Simulation summary

a-InGaZnO4, O atom (neighbours Zn at 1.93 Å (which has 4 O), In at 2.07 Å (5 O), In at 2.11 Å (4 O); 3.02 Å from the defect) at an O vacancy (charge +1; the missing O was bonded to 2 In and 2 Zn; nearest metals In at 2.1 Å, Zn at 2.4 Å, In at 2.4 Å, Zn at 2.8 Å and Zn at 3.8 Å); HSE06 on r2SCAN geometries (remark: a learned potential made the glass; it may ionize in a larger cell; this form is never the stable one in HSE06); atomic s spin population ρs in the PAW sphere: 0.009 electrons; atomic p spin population (PAW sphere): 0.043 electrons